Calculated properties

DFT-PBEsol predicts that the (11-20) surface of HfNiP (P63/mmc) (3.7 Å film) has a D(E) averaged from about 0.2 eV below to about 0.2 eV above E_F of 0.814 states/eV per atom.